[r2SCAN] AlBAs2 (P-4m2), -1.6% strain applied along the [001] axis: a-axis lattice constant = 3.677 Å, unit-cell edge length c = 5.330 Å, mass density = 4.324 g cm⁻³, mean distance to the closest neighbouring atom = 2.219 Å, shortest B–X distance (X in the first shell) = 2.162 Å, distance from boron to the furthest atom in its first coordination sphere = 2.162 Å
[LDA] intermetallic NiPdIn4 (P4/mmm) (remark: doubtful): N(E) within ~0.4 eV of EF = 0.365 states/eV per atom
[HSE06] MgVO3 (Cmcm), -3% uniaxial strain along [001]: lowest q = 0 optical phonon frequency ν_opt (minus sign if imaginary) = 103.5 cm⁻¹
[WC] Ti8LiPtCu2 (C2/m) (remark: doubtful: it includes the strain energy of another functional's geometry): Ti4LiCu–Ti4PtCu mixing energy (Cmmm endmembers as reference) = -0.079 meV per atom